binary-encounter-Bethe (BEB) theory on Hartree-Fock orbitals with an ωB97M-V threshold run on gaseous SnHBr2, name: dibromohydridotin (remark: not checked against measurements) finished: electron-impact TICS at 70 eV = 12.1 Å², electron-impact TICS at 100 eV = 11.2 Å², electron-impact TICS at 200 eV = 8.19 Å², electron-impact TICS at 500 eV = 4.52 Å², electron-impact TICS at 1000 eV = 2.67 Å²
binary-encounter-Bethe (BEB) theory on Hartree-Fock orbitals with an ωB97M-V threshold run on gaseous CdO, name: cadmium monoxide (remark: not checked against measurements; spin-contaminated) finished: electron-impact TICS at 70 eV = 5.56 Å², electron-impact TICS at 100 eV = 5.62 Å², electron-impact TICS at 200 eV = 4.87 Å², electron-impact TICS at 500 eV = 3.12 Å², electron-impact TICS at 1000 eV = 1.97 Å²
binary-encounter-Bethe (BEB) theory on Hartree-Fock orbitals with an ωB97M-V threshold run on gaseous InMe2(nPr), name: dimethyl(propyl)indium (remark: not checked against measurements) finished: electron-impact TICS at 70 eV = 18.5 Å², electron-impact TICS at 100 eV = 18.0 Å², electron-impact TICS at 200 eV = 14.4 Å², electron-impact TICS at 500 eV = 8.53 Å², electron-impact TICS at 1000 eV = 5.21 Å²
binary-encounter-Bethe (BEB) theory on Hartree-Fock orbitals with an ωB97M-V threshold run on gaseous MoCl4(OH), name: tetrachloro(hydroxo)molybdenum (remark: not checked against measurements; its ionization threshold is unsure; Hartree-Fock's electronic state may differ from DFT's) finished: electron-impact TICS at 70 eV = 17.4 Å², electron-impact TICS at 100 eV = 17.0 Å², electron-impact TICS at 200 eV = 13.5 Å², electron-impact TICS at 500 eV = 7.97 Å², electron-impact TICS at 1000 eV = 4.83 Å²